Q: What does r²SCAN give for La2Ir (No. 136)?
A: The resistivity × MFP, worst axis is 28.1 ×10⁻¹⁶ Ω m².

Task: estimate the r²SCAN result for Zr2TaB6 (P6/mmm).
Answer: resistivity × MFP, worst axis 10.2 ×10⁻¹⁶ Ω m²

Q: What does r²SCAN give for CaSc3S4 (No. 65)?
A: The resistivity × MFP, worst axis is 14.2 ×10⁻¹⁶ Ω m².

Task: estimate the r²SCAN+rVV10 result for La3PSe2 (No. 15).
Answer: resistivity × MFP, worst axis 22.8 ×10⁻¹⁶ Ω m²